First-principles data

Co2MoTi (Cmmm, orthorhombic) | PBEsol | DOS within ~0.2 eV of E_F 1.057 states/eV per atom | average Fermi velocity 3.414 10⁵ m/s | shear modulus (VRH average) 68.46 GPa | VRH-averaged elastic modulus E 187.2 GPa | intraband plasma frequency ω_p (isotropic average) 5.583 eV | direction-averaged ρλ 6.309 10⁻¹⁶ Ω m²
GeO8SnZn4 (F-43m, cubic) | rigid-ion Morse (force field) | min. optical phonon freq. at Γ (imag. as negative) 129.9 1/cm